Calculated properties

Q: What does r²SCAN+rVV10//rev-vdW-DF2 give for CH3F adsorbed on Si/Ti-terminated C54-TiSi2(131) (axes a < b < c) (remark: the same calculation in rev-vdW-DF2 missed its lab check on binding energies)?
A: The free energy of adsorption with harmonic vibrational contributions at 200 °C and 10 Pa is 0.18 eV, the free energy of adsorption with harmonic vibrational contributions at 300 °C and 10 Pa is 0.39 eV and the free energy of adsorption with harmonic vibrational contributions at 400 °C and 10 Pa is 0.60 eV.

Task: estimate the rev-vdW-DF2 result for bond scission SiH3CH3* → SiH2CH3* + H* on Ru/Si-terminated CsCl-structure RuSi(110) bearing 2.1 coadsorbed trimethylenemethane per nm² (0.97 nm² cell, tmm: trimethylenemethane).
Answer: length of the breaking Si-H bond in the transition state 3.09 Å, magnitude of the imaginary frequency at the transition state in the rigid-slab approximation 331 cm-1, transition-state net Bader charge of the adsorbate -0.07 e and zero-point vibrational energy correction to the forward reaction barrier -0.05 eV

Task: estimate the HSE06 result for the Ga-Cu pair (Ga_Al–Cu_i) in corundum (aluminium oxide) (charge +3, spin 1, about C1 symmetry, nucleus: Al with 6 O at 1.80 to 1.99 Å and 1 Cu at 2.28 Å, 2.28 Å from the atom with the most spin) (remark: the isotropic part lacks core polarization).
Answer: isotropic hyperfine parameter a for ²⁷Al -5.90 MHz and ²⁷Al dipolar hyperfine coupling b (A_∥ = a_iso + 2b) 0.63 MHz

Task: estimate the RPBE on rescaled r²SCAN geometries result for interstitial O paired with interstitial S in copper dialuminide (CuAl2) in #140 (structure: θ phase, supercell: 96 sites, pair distance: 4.91 Å, shared host neighbours: none, O coordination: 4 Al, S coordination: 4 Al) (remark: not checked against measurements; the lone S has another site of nearly the same energy).
Answer: binding energy (positive for attraction) -0.021 eV

Q: What does PW6B95-D3(BJ)//ωB97X-D3(BJ) give for the reactant adduct in the vapor-phase protolysis step InCl3 + CH3CH2OH → In(CH3CH2O)Cl2 + HCl (spin-zero state) (remark: not checked against measurements)?
A: The relative enthalpy ΔH at 298 K (isolated reactants taken as zero) is -91.2 kJ mol⁻¹.

Task: estimate the PBEsol on rescaled r²SCAN geometries result for a substrate-free layer, 0.74 nm thick, parallel to the (111) plane of trimolybdenum silicide (Mo3Si) in #223 (conduction along [10-1] at 300 K, 11 layers of atoms, each face ending in silicon) (remark: not checked against measurements).
Answer: width-normalised Sharvin conductance G_Sh/W 3.24 G₀/nm, conductance per unit cross-section in the ballistic limit 0.341 ×10¹⁵ S/m², per-area ballistic conductance ratio (G/A)/(G/A)_bulk 0.443 and ratio of electrical conductivity to that of the bulk for a common constant relaxation time 0.112

Task: estimate the HSE06 result for W on Al's site in wurtzite AlN in P63mc (charge -1, spin 2, about Cs symmetry, nucleus: W with 4 N at 2.03 to 2.17 Å, part of the defect and with the most spin) (remark: transition-metal guests' couplings missed their lab check; sensitive to the k-mesh; the orbital term is left out, and may be large; the isotropic part lacks core polarization; in a test radical the isotropic part was over 25% off the all-electron value).
Answer: axial part b of the tungsten-183 hyperfine interaction (A∥ = a_iso + 2b) -10.8 MHz

Q: What does LAK on r²SCAN geometries give for Sb-site-doped GaSb (F-43m) with 5.5×10²⁰ Se atoms per cm³ (3.12% of that sublattice) (periodically repeated neutral impurity, at the pure host's r2SCAN+rVV10 lattice constants, SOC not included) (remark: the same calculation in HSE06 missed its lab check)?
A: The calculated change in the gap between the host-like VBM and CBM on doping is -0.072 eV.

Task: estimate the HSE06 on r²SCAN geometries result for an O atom (bonded to 2 In and 2 Ga; 2.81 Å from the defect) at an O vacancy with one H 2.1 Å away (charge -1; as H on metal; the missing O was bonded to 1 In and 2 Ga; the metals nearest to the vacant site are Ga at 1.6 Å, Ga at 1.6 Å, In at 2.3 Å, Ga at 3.5 Å and Ga at 3.8 Å) in amorphous phase of In-Ga-Zn-O with 2:3:1 cation stoichiometry (remark: such values missed their lab check; a learned potential made the glass; metals trap two of the electrons, and in HSE06 such forms are almost never as stable as charge +1).
Answer: ¹⁷O quadrupole coupling constant (C_Q) -3.82 MHz

Task: estimate the r²SCAN result for an O atom (bonded to 3 In and 1 Zn; 3.65 Å from the defect) at interstitial H (charge -1; as H on metal; nearest metals In at 1.8 Å, In at 1.9 Å, In at 2.1 Å, Zn at 3.1 Å and In at 3.4 Å) in amorphous ternary oxide containing indium and zinc in a mole ratio of 5 to 1 (remark: such values missed their lab check; a learned potential made the glass; the structure isn't a minimum in HSE06; usually not the lowest form at this charge).
Answer: ¹⁷O quadrupole coupling constant (C_Q) 3.25 MHz and quadrupolar asymmetry parameter η_Q 0.15

Q: What does r²SCAN+rVV10 give for the band of the Si-O stretch of OH bonded to Hf and Si (one mode per cell) at the reacting site after the step Hf-O-H* + ZnEt2 → Hf-O-ZnEt* + C2H6 (earlier: HfCl4 binds at O-H and loses Cl as HCl, then H2O replaces the grafted group's Cl with OH, releasing HCl (three times)) on alpha-cristobalite SiO2 (101) surface carrying 4.9 × 10¹⁴ single silanols/cm² (1.6 nm² supercell) (remark: not checked against measurements; the product may have lower forms)?
A: The infrared intensity per cell for polarization perpendicular to the surface is 37 km/mol.

Task: estimate the result of a mean-field microkinetic model on RPBE//rev-vdW-DF2 (worse than guessing on published processes) for thermal ALD of Ru on Ru(10-11) from Ru(chd)(CO)3, then H2 (doses: 10 Pa for 2 s then 100 Pa for 10 s, with 5 s purges, chd: 1,3-cyclohexadiene) (remark: this model missed its lab check; the precursor already loosens a ligand as it lands; the model has no sink for the precursor's carbon, so any that stays limits growth; unlimited, CVD-like growth from an endless supply of gas, with solid C favoured).
Answer: net per-cycle Ru growth at 200 °C 1900 atoms/nm²